First-principles data

BeIn₂F₄ (space group Pnma); r2SCAN with independent particles and HSE06's gap; electronic permittivity by independent particles 3.79; Abbe number 9.4; spread of the onset of absorption between polarisations 0.06 eV; limiting solar efficiency of a film 500 nm thick 1.6 %; absorption coefficient at 589 nm 0.00 per μm